First-principles data

[HSE06] indium on the aluminum site near the interface of a-Al2O3 on a-InGa3Zn2O8, site in the amorphous Al2O3 film, 0.9 Å off interface 1, CN = 6 (O) (remark: one site in one model; shallow levels aren't counted): charge state stable throughout the band gap of amorphous InGa3Zn2O8 = 0.00 e